Computed values

Q: What does r2SCAN+rVV10 give for a neutral Ga-on-As antisite (site 3 of 3) in Ga4Al2As3Sb3 (P3m1) (36-atom cell, from the pure elements) (remark: doubtful: it includes the strain energy of another functional's geometry)?
A: The ΔEf is 2.5 eV.

Q: What does r2SCAN+D3(BJ)-ATM give for the (111) surface of K2VBr6 (Fm-3m) (17.6 Å film) (remark: doubtful: the run may have ended in a false, metastable or unconverged electronic or spin state)?
A: The work function φ is 6.0 eV.